DFT results

At the transition-state theory with Eckart tunneling on ωB97M-V//ωB97X-D3(BJ) level, the gas-phase reaction Al(CH3CH(CH3)O)(CH3)2 + SiCl(OSiH3)3 → Al(CH3)2Cl + Si(OSiH3)3(OCH(CH3)2) (second reactant: a molecular model of a chloride; surface modeled: silica) (remark: not checked against measurements; overstated, as the saddle lies below the reactants) shows a log10 of the high-pressure-limit rate constant (cm³ molecule⁻¹ s⁻¹) at 100 °C of -15.0, a log10 of the high-pressure-limit rate constant (cm³ molecule⁻¹ s⁻¹) at 200 °C of -15.7, a log10 of the high-pressure-limit rate constant (cm³ molecule⁻¹ s⁻¹) at 300 °C of -16.1 and a log10 of the high-pressure-limit rate constant (cm³ molecule⁻¹ s⁻¹) at 400 °C of -16.3. At the transition-state theory with Eckart tunneling on PBE0-D3(BJ)//ωB97X-D3(BJ) level, the gas-phase abstraction Cu(iPr-amd) + Cl → Cu(CH3CH(CH3)NC(CH3)NC(CH3)CH3) + HCl (iPr-amd: N,N'-diisopropylacetamidinate) (remark: not checked against measurements; in ωB97M-V at 300 °C it's limited by collisions, so only an upper bound; overstated, as the saddle lies below the reactants; the pair may be trapped as a complex) shows a log10 of the high-pressure-limit rate constant (cm³ molecule⁻¹ s⁻¹) at 100 °C of -9.4, a log10 of the high-pressure-limit rate constant (cm³ molecule⁻¹ s⁻¹) at 200 °C of -9.3, a log10 of the high-pressure-limit rate constant (cm³ molecule⁻¹ s⁻¹) at 300 °C of -9.3 and a log10 of the high-pressure-limit rate constant (cm³ molecule⁻¹ s⁻¹) at 400 °C of -9.3.